HSE06 gives a Fe substitutional on Ga complexed with an O substitutional on N (Fe(Ga)–O(N)) in α-GaN (charge 0, spin 2, about Cs symmetry, nucleus: Ga with 4 N at 1.92 to 1.96 Å, 3.12 Å from the atom with the most spin, mean of 2 alike) (remark: the isotropic part lacks core polarization) an A_iso(⁶⁹Ga) of 10.3 MHz and a b(⁶⁹Ga) (axial hf term, A∥ = a + 2b) of 0.83 MHz.